Simulation summary

With DFT (LDA), we obtain for monoclinic C5H8NO3PS (space group P21/c, #14) (P = 3 GPa) a calculated minimum direct band gap of 2.449 eV.
Calculations on orthorhombic MgGa2GeN4 (space group Pmm2, #25) with DFT (LDA) yield an average volume per atom of 11.5 Å^3/atom.
Calculations on monoclinic Sc2Au2Zn3 (space group C2/m, #12) with r2SCAN-L (remark: doubtful: it includes the strain energy of another functional's geometry) yield a ΔHf of -0.49 eV per atom.
Calculations on Ti2Cr2C3N (space group R-3m) with DFT-HSE06 yield a ΔHf of -0.36 eV per atom.
With DFT-PBEsol, we obtain for rhombohedral RbCrSe2 (space group R-3m, #166) a magnetic moment of 0.75 μB per atom.
With revTPSS, we obtain for tetragonal Ta3NbRu4 (space group I4/mmm, #139) (under uniaxial strain of +0.8% in the [110] direction) an electronic density of states near the Fermi level (within about 0.2 eV) of 0.833 states/eV per atom.
With LAK, we obtain for cubic KOsO3 (space group Pm-3m, #221) a calculated energy gap of 0.00 eV.
Calculations on hexagonal CaRh3Ga2 (space group P6/mmm, #191) with PBEsol+DMFT yield a max. long-lived d moment (PM state) of 0.057 μB, a largest instantaneous d-shell moment m_inst of 1.141 μB and a mass enhancement m*/m of 1.125.
Calculations on tetragonal In2GaAlAs4 (space group I-42m, #121) with DFT-PBEsol yield an average volume per atom of 25.3 Å^3/atom.
Calculations on orthorhombic BaLuAgS3 (space group Cmcm, #63) ((001) biaxial strain, ε = -0.5%) with DFT-r2SCAN yield a maximum first-shell bond length around silver of 2.516 Å and a relative change in the (001) interplanar spacing of 0.262 %.
With LAK, we obtain for monoclinic Nb2BiS6 (space group C2/m, #12) ((001) biaxial strain, ε = -1.5%) a calculated energy gap of 0.00 eV.
Calculations on triclinic Ti10ON (space group P-1, #2) (under uniaxial strain of +1% in the [001] direction) with DFT-HSE06 yield an average volume per atom of 14.8 Å^3/atom.
With DFT-PBEsol, we obtain for Pb5SnSe4Te2 (space group Pm) a ΔHf of -0.35 eV per atom.
Calculations on Ba7ScBi2O2 (space group I4/mmm) with DFT-r2SCAN yield a ΔHf of -1.32 eV per atom.
With vdW-DF2, we obtain for Cr2ZrS4 (space group C2/m) (spins ferromagnetic) (remark: doubtful: it includes the strain energy of another functional's geometry) a ΔHf of -1.08 eV per atom.
With rVV10, we obtain for orthorhombic CoC4N2H4Br2 (space group Cmmm, #65) a lowest optical-branch frequency at the BZ center (negative for an imaginary mode) of -57.73 cm-1.
With PBEsol+SOC, we obtain for cubic UB12 (space group Fm-3m, #225) a ΔHf of -0.28 eV per atom. As measured, it has a formation enthalpy of -0.3452 eV/atom (298 K).
Calculations on cubic TiNb15 (space group Pm-3m, #221) (+2.4% biaxial strain in (110), no Poisson relaxation) with HISS yield a calculated energy gap of 0.00 eV.
Calculations on Gd4BiSbC4 (space group P4/mmm) with MACE-MPA-0 (machine-learned potential) yield a ΔHf of 0.24 eV per atom.
With OFR2, we obtain for C12H18Cd2Cl4N6Te2 (space group P-1) a harmonic mean of the directional hole effective masses of 1.652 m₀.
With DFT-PBEsol, we obtain for rhombohedral BaGe7P12 (space group R-3, #148) ((0001) biaxial strain, ε = +1%) an average volume per atom of 21.5 Å^3/atom.
With HISS, we obtain for LiAgAl2Se4 (space group I-4) an average volume per atom of 23.7 Å^3/atom.
Calculations on B7N3P3As (space group Imm2) (+0.8% uniaxial strain along [001]) with DFT-r2SCAN yield a calculated energy gap of 0.57 eV.
With DD-PBE0+SOC, we obtain for orthorhombic CsRb3P2Br10 (space group Pmm2, #25) (P = 0.5 GPa) a calculated energy gap of 4.16 eV.
With PET-MAD-S 1.6 (machine-learned potential), we obtain for CdTa2Mo (space group P4/mmm) an average volume per atom of 17.9 Å^3/atom.
With DFT (LDA), we obtain for tetragonal MnNiCd6 (space group I4/mmm, #139) (P = 12 GPa) an electronic density of states near the Fermi level (within about 0.4 eV) of 0.454 states/eV per atom and a largest atomic spin magnetic moment of 3.118 μB.
With SevenNet-0 (machine-learned potential), we obtain for rhombohedral Be2Zn3S5 (space group R3m, #160) an average volume per atom of 17.9 Å^3/atom.
With HSE03, we obtain for anatase TiO2 (space group I41/amd) a calculated energy gap of 3.35 eV. In the lab, it shows a band gap of 3.2 eV (anatase, bulk).
With r2SCAN+rVV10, we obtain for trigonal Pt3S2Se2Te2 (space group P3m1, #156) an average volume per atom of 21.6 Å^3/atom.
With DFT-PBEsol, we obtain for AlVO3 (space group C2/m) (spins parallel) a magnetic moment of 0.40 μB per atom.
Calculations on UFeS3 (space group Cmcm) (+0.8% uniaxial strain along [001]) with SevenNet-l3i5 (machine-learned potential) yield an E_strained − E_unstrained of 0.373 meV/atom and a uniaxial stress (tension positive) of 0.871 GPa.
With DFT-HSE06, we obtain for monoclinic CdSn2O2I2 (space group C2/m, #12) (at the lattice parameters of CdSn2O2Br2) a calculated energy gap of 1.95 eV.